LiSbO₃ (No. 12) / r2SCAN meta-GGA / clamped-ion permittivity ε∞ computed with the r2SCAN functional: 3.26
GaAl2N3 (Cmc21) / r2SCAN meta-GGA / effective mass of electrons: 0.30 m0
Cs₂Pb₃Te₃Cl₂ (No. 139) / r2SCAN, of the electrons alone, at long wavelengths / birefringence Δn: 1.581 / refractive index: 3.343
NaSnBr3 (Cc) / r2SCAN+rVV10 / atomic volume: 33 Å3/atom
4H-PbI₂ / a fit to the RPA's screening (on r2SCAN's bands) / inverse screening length: 1.11 Å⁻¹
Cu₃Cl₄ (No. 121) / r2SCAN meta-GGA / atomic volume: 21 Å3/atom
Li₂AgCd (No. 225) / linear response in r2SCAN / electron-phonon coupling strength: 0.55
NaSbBr2F2 (Cmm2) / DD-r2SCANH with spin-orbit coupling / calculated bandgap energy: 4.3 eV
BaCaGe (No. 129) / r2SCAN+rVV10 / total magnetic moment per atom: 0.0 μB/atom
MgPt₂Al (No. 123) / r2SCAN meta-GGA / ΔEf: -1.0 eV/atom
Mn₂ZnAs₂ (No. 137) / r2SCAN meta-GGA / largest principal effective mass of holes: 3.65 m0 / VB1–VB2 splitting at the VBM: 0.00 eV / smallest splitting between the lowest and next conduction bands near the conduction band minimum: 0.04 eV / smallest energy separation to the next band among states near the valence band maximum: 0.00 eV
Ga₂SiO₅ (No. 2) / r2SCAN meta-GGA / m*_DOS,e: 0.35 m0 / minimum directional electron effective mass: 0.34 m0 / electron effective mass in the heaviest direction: 0.38 m0 / energy separation to the next conduction band at the CBM: 1.87 eV / valence-band DOS effective mass: 4.82 m0 / hole effective mass in the lightest direction: 2.15 m0